Within DFT-LDA, Fe3PbGe2 [No. 187] is found to have a magnetization M of 0.97 Bohr magnetons per atom.
Ga2Al2NSb3 [No. 8] was studied in HSE, where its density of electronic states g(E) within roughly 0.2 eV on either side of the Fermi level equals 0.086 states/eV per atom.
Within optB88-vdW, MAX-phase Nb2GeC is found to have an average volume per atom of 14.7 Å³ per atom.
Within HSE, In3SbP3As [Amm2] (on the lattice of In3GaP3As) is found to have a density of electronic states g(E) within roughly 0.2 eV on either side of the Fermi level of 0.254 states/eV per atom.